First-principles data

compound	space group	functional	result
monoclinic Cd₄SnSiO₈	P2/m	HISS	bulk modulus 176 GPa
SrCaBr4	Cmmm	r2SCAN	mean electron effective mass 0.47 m_e